[HSE] interstitial H near the interface of SiO2 on the polar faces of Al0.25Ga0.75N, 4.8 Å into the Al0.25Ga0.75N from interface 2, the N face, (000-1), of Al0.25Ga0.75N against SiO2, bonded to 1 N at charge +1, bonded to 3 Al at charge -1 (remark: one site in one model; this method missed its lab check): isotropic H-1 hyperfine coupling of the atom with the most spin (charge state 0) = 1111.3 MHz